Computed values

LiLaTi2O6 (lithium lanthanum titanium oxide) [No. 121], under 3 GPa; mBJ; harmonic average of the effective mass of holes over crystal directions: 2.751 m_e
Sr2ZrTiO6 [P4/mmm]; GW (G0W0 from PBEsol); calculated smallest direct gap: 4.042 eV
Li2BiNbO6 (lithium bismuth niobium oxide) [No. 146]; PBE0; calculated bandgap energy: 3.6 eV
ScZrMnCo intermetallic [No. 99]; DFT (PBEsol); magnetization M: 0.1 μ_B/atom
YIn3N4 (yttrium indium nitride) [No. 221]; r2SCAN meta-GGA; bulk modulus: 175 GPa
ordered Hf0.75Ti0.25C [No. 65]; WC; electronic DOS in a window of about ±0.2 eV centered on the Fermi energy: 0.149 states/eV per atom
In2SiS [No. 160]; DFT-LDA; electronic DOS in a window of about ±0.2 eV centered on the Fermi energy: 0.190 states/eV per atom; mean Fermi speed: 3.802 10⁵ m/s
Hf3Nb2CN4 [No. 166]; PET-OMAD-S (machine-learned potential); GH: 151.2 GPa; E_VRH: 379.7 GPa; stiffness matrix element C11: 450.5 GPa; stiffness matrix element C12: 142.6 GPa; stiffness matrix element C13: 184.9 GPa; stiffness matrix element C33: 409.4 GPa